At the LDA level, the (100) face of ZrCuSiP (P4/nmm, tetragonal) (5.3 Å thin film) shows a work function Φ of 4.7 eV. According to PBE, the (001) face of W2MoSi6 (C222, orthorhombic) (13.2 Å thin film) has a work function Φ of 4.3 eV. According to vdW-DF-cx, the (001) surface of Ag2Cd (Immm) (9.0 Å film) has a work function Φ of 4.4 eV. According to HSE06, the (110) face of TaAs (I41md, tetragonal) (4.9 Å thin film) (remark: doubtful) has a work function Φ of 4.6 eV. According to PBEsol, the (010) face of MgAl4 (P-1, triclinic) (9.4 Å thin film) has a work function Φ of 4.1 eV. At the PBEsol level, the (110) face of NiCuAl2 (P4/mmm, tetragonal) (10.2 Å thin film) shows a work function Φ of 4.7 eV. At the LDA level, the (11-20) surface of ZrTiN2 (P-6m2) (9.2 Å film) shows a work function Φ of 3.8 eV. At the revPBE level, the (100) face of FeCoNi (I4mm, tetragonal) (6.1 Å thin film) shows a work function Φ of 3.8 eV.